[ωB97M-V/SMD//B3LYP-D4] aqueous cleavage of the Si-O bond of Si(OH)3-OH by OH⁻, 3 further explicit waters, etchant at 1 mol/L, associative path (remark: this method missed its lab check): ΔG‡(25 °C, largest rise from reactants or any earlier minimum) = 49.4 kJ/mol, log10 of the reaction rate per bond in 1/s from the Eyring equation at 25 °C with 1 M etchant = 4.1, decimal logarithm of the second-order Eyring rate coefficient per bond in dm³ mol⁻¹ s⁻¹ at 25 °C and infinite dilution = 5.7
[LC-ωPBE-D3(BJ)/SMD//B3LYP-D4] aqueous oxidation of the Si-Si bond of Si(GeH3)2(OH)-SiH3 (a cluster model of SiGe) by peracetic acid, 3 further explicit waters, etchant at 1 mol/L, multistep oxidation (remark: this method missed its lab check): Gibbs energy change ΔG for forming the prereaction complex from the separated reactants at 25 °C = 15.7 kJ/mol, relative Gibbs free energy of TS1 (Si-O bond forming and 2 H transfers, 25 °C, separated reactants set to zero) = 84.0 kJ/mol, ΔG(separated reactants → intermediate adduct) at 25 °C = 83.4 kJ/mol, ΔG‡ of TS2 measured from the separated reactants at 25 °C (Si–O formation with Si–Si and O–O scission) = 109.7 kJ/mol, free energy of the product complex with respect to the isolated reactants at 25 °C = -497.7 kJ/mol
[ωB97X-D3(BJ)] gaseous SiHCl2I⁻, doublet, anion of: dichloroiodosilane: Si Hirshfeld charge = 0.10 e, H Hirshfeld charge = -0.10 e, minimum Hirshfeld charge on a single Cl atom = -0.32 e, max. Hirshfeld charge on one Cl atom = -0.24 e, I Hirshfeld charge = -0.43 e, integrated spin density on the Si atom (Hirshfeld partitioning) = 0.50
[DD-r²SCAN] monoclinic hafnium oxide [P21/c], Sr_Hf center, net spin 1 μB at charge -1 and 0 μB at charge -2 (remark: one charge is never the lowest (negative U); such values missed their lab check): vertical optical emission energy, conduction band to defect, charge -1 before capture = 3.33 eV
[ωB97M-V/SMD//B3LYP-D4 with no outer waters] aqueous [Cu(C2H8N2)(H2O)3]²⁺, square pyramidal, doublet, ligand bound by 2 amine N; ligand, in any protonation state: ethylenediamine: HOMO energy level (E_HOMO) = -10.313 eV, LUMO eigenvalue (state may have diffuse character) = -0.760 eV, implicit solvation energy = -863.6 kJ/mol, μ (center-of-mass origin) = 2.38 D
[B3LYP-D4/C-PCM] second transition state in the aqueous cleavage of the Si-O bond of Si(CH2NH2)(OH)2-OSiH3 (a cluster model of a low-k film or a silane's monolayer) by HF2⁻, 3 further explicit waters, etchant at 1 mol/L, associative path; at this point: Si-O breaks: Si(central)–O(leaving) bond length = 2.390 Å, magnitude of the unstable-mode frequency = 127 cm⁻¹
[PBEsol at r²SCAN's lattice] alpha-Al2O3 [R-3c], La on Al's site next to interstitial H, charge -1, C1 symmetry, local vibrational mode: the highest of 3: harmonic vibrational frequency (80-site supercell, single k-point) = 1949 cm⁻¹
[PBE0-D3(BJ)//ωB97X-D3(BJ)] electron-impact fragmentation of Ru(C2H4)(CO)3 gas into the anion Ru(C2H4)(CO)2⁻ and the cation CO⁺ (remark: not checked against measurements): reaction threshold energy from thermochemistry at 0 K = 14.11 eV
[scalar-relativistic LDA] isolated system of one neutral copper atom and one neutral zirconium atom, lowest electronic state found, head-on collision, by centre-of-mass energy (remark: not checked against measurements): closest-approach distance at 1 eV = 1.738 Å, closest-approach distance at 3 eV = 1.648 Å, closest-approach distance at 10 eV = 1.473 Å, closest-approach distance at 30 eV = 1.269 Å, closest-approach distance at 100 eV = 1.023 Å, closest-approach distance at 300 eV = 0.806 Å
[ωB97M-V/SMD//B3LYP-D4] Si(CH3)(NH2)2–NHSiH3 + H2O (aqueous Si–N cleavage, SiCN cluster model), 3 further explicit waters, in pure water, associative path (remark: this method missed its lab check): E_elec(RC) rel. to isolated reactants = -35.8 kJ/mol, relative electronic energy of TS1 (Si–O bond forming, separated reactants = 0) = 22.9 kJ/mol, electronic energy change from the separated reactants to the first intermediate (adduct) = -63.4 kJ/mol, electronic energy of the second saddle point (H transfer) relative to the separated-reactant asymptote = -8.9 kJ/mol, electronic energy of the second intermediate (adduct) relative to the isolated reactants = -27.7 kJ/mol, third-step (H transfer) transition-state electronic energy relative to the reactants at infinite separation = -19.8 kJ/mol
[r²SCAN+rVV10] Sc-substituted AlN in the rocksalt structure (Sc cation-site fraction 16.7%), stress-free, one quasi-random Al40Sc8N48 cell (remark: this method missed its lab check): E − Ewz = 206.4 meV per formula unit
[r²SCAN on PBEsol geometries] hexagonal cobalt (Co) [P63/mmc], random distribution of interstitial hydrogen, 3.1 per 100 lattice sites, begun with parallel moments (remark: this functional tends to overestimate metals' moments): DOS at EF = 0.71 states/(eV atom)
[B3LYP-D4/C-PCM] the second intermediate in the aqueous cleavage of the Zr-O bond of Zr(OH)3-OZr(OH)3 (a cluster model of ZrO2) by HF2⁻ with NH4⁺, 3 further explicit waters, etchant at 1 mol/L, its parts already together, a path on which the metal first binds the new group; at this point: with the bond whole and a new group other than water on the metal: Zr(central)–O(leaving) bond length = 2.154 Å, length of the new Zr-F bond = 2.002 Å, entering group–reaction centre–leaving group bond angle = 93 °
[ωB97M-V/SMD//B3LYP-D4] water-induced Ge–O bond scission in the SiGe-oxide model cluster Ge(OH)2F-OSiH3 in aqueous media, 3 further explicit waters, in pure water, associative path (remark: this method missed its lab check): gas-phase electronic contribution to ΔG‡ at 25 °C = 25.6 kJ/mol, continuum solvation correction ΔΔG_solv to the free-energy barrier at 25 °C = 2.8 kJ/mol, ZPE part of the Gibbs barrier (25 °C) = -2.7 kJ/mol, thermal enthalpy term in the activation free energy at 25 °C = -2.2 kJ/mol, activation entropy term −TΔS‡ at 25 °C = 4.4 kJ/mol
[GGA-PBEsol] cubic tungsten (W) [Im-3m], W-site Os impurity at the edge dislocation (b = 1/2⟨111⟩), Burgers vector 1/2⟨111⟩, line along ⟨112⟩, glide plane (110), one defect per 7.7 Å of line: dNN(Os) at the dislocation core = 2.48 Å, Löwdin Q(Os), core site = 0.23 e, distance from the dislocation core center to the most stable site = 1.0 Å, excess Voronoi volume of its most stable site in the clean dislocation core = -2.8 %
[RPBE//rev-vdW-DF2] an adlayer of Me-amd on Ru(10-15), 1.35 nm² cell, Me-amd: N,N'-dimethylacetamidinate (remark: not checked against measurements; at best metastable in rev-vdW-DF2; a forced packing, past saturation): average formation energy ΔE_form per adsorbed species at 5.9 adsorbates/nm², with gaseous CH4, NH3 and H2 as references = 8.00 eV
[harmonic transition-state theory on optB88-vdW//rev-vdW-DF2] surface reaction cyclo[CH(SiI2)CHCHCHCH]* → cyclo[CH(SiI)CHCHCHCH]* + I* on a CsCl-type RuSi(110) surface terminated by both Ru and Si (remark: the same calculation in rev-vdW-DF2 missed its lab check on barriers): log10 kf(200 °C) in s⁻¹ = 9.8, log10 kf(300 °C) in s⁻¹ = 10.3, log10 kf(400 °C) in s⁻¹ = 10.6, lg(k_rev/s⁻¹) at 300 °C, site-normalised, unit coverages = 7.7
[r²SCAN] P occupying an interfacial Si site in the coincidence-matched Si-terminated CoSi2(111)/β-Si3N4(0001) heterostructure, one solute atom per 0.49 nm², matched at 4:1 surface cells, rotated by 0°, Si3N4 strained by -1.2% and -1.2% (remark: not checked against measurements; an idealized interface, with no sites tried inside the Si3N4; the fracture surfaces are metastable): free surface segregation energy, bulk CoSi2 substitutional site → CoSi2 fracture surface (negative when surface-bound) = -0.89 eV
[r²SCAN + transition-state theory with a kT/h prefactor] O vacancy in the vicinity of the a-InGaZnO4/a-Al2O3 interface, 1.4 Å into the amorphous Al2O3 from interface 2, total charge +1, reaction: H in the O vacancy → the vacancy + H on a nearby anion (remark: one path at one site in one model; the products have a lower arrangement; not checked against measurements): common logarithm of the zero-point-corrected back-reaction rate in s⁻¹ at 125 °C = 0.9, common logarithm of the zero-point-corrected back-reaction rate in s⁻¹ at 400 °C = 6.0
[r²SCAN] amorphous InGaZnO_x (In/Ga/Zn molar ratio 1/2/1), Ga atom (bonded to 5 O; to 4 O without the defect; 3.77 Å from the defect) at interstitial H (charge -1; as H on metal; nearest metals Ga at 1.6 Å, Zn at 2.1 Å, Ga at 2.7 Å, Ga at 3.1 Å and Ga at 3.2 Å) (remark: such values missed their lab check; a learned potential made the glass; usually not the lowest form at this charge; includes a lasting rearrangement of the glass): ⁷¹Ga quadrupole coupling C_Q (eQV_zz/h) = 14.1 MHz, EFG tensor asymmetry = 0.34
[HSE] hexagonal lanthanum oxide [P-3m1], Zn_La center, net spin 0 μB at charge -1 and 1 μB at charge -2 (remark: one charge is never the lowest (negative U); the host also self-traps holes; such energies were too low in their lab check): vertical transition energy for radiative hole capture, initial charge state -2 = 3.28 eV
[r²SCAN] L12 Al3Sc(111) / 7 atomic planes of Ti-terminated rock-salt TiN(111) / L12 Al3Sc(111) junction, listed from the bottom up, matched at 1:4:1 surface cells, strained by up to 2.3%, close-packed rows parallel, the two leads aligned (remark: an idealized interface): interfacial separation between TiN and the overlying Al3Sc = 2.32 Å, closest N-Al approach between the TiN and the upper Al3Sc = 3.81 Å, closest Ti-Al approach between the TiN and the upper Al3Sc = 2.82 Å, closest Ti-Sc approach between the TiN and the upper Al3Sc = 3.00 Å
[B2GP-PLYP-D3(BJ)//ωB97X-D3(BJ)] electron-impact fragmentation of CHClBrI gas into the cation CHClI⁺ and the atomic anion Br⁻ (remark: not checked against measurements): reaction threshold energy from thermochemistry at 0 K = 7.17 eV
[a collision-limit estimate on PBE0-D3(BJ)] the gas-phase reaction AlMe2(tBu) → AlMe2 + tBu (remark: not checked against measurements): log10 of an upper bound on the high-pressure rate constant in s⁻¹ at 200 °C = -10.4, log10 of an upper bound on the high-pressure rate constant in s⁻¹ at 300 °C = -5.3, log10 of an upper bound on the high-pressure rate constant in s⁻¹ at 400 °C = -1.7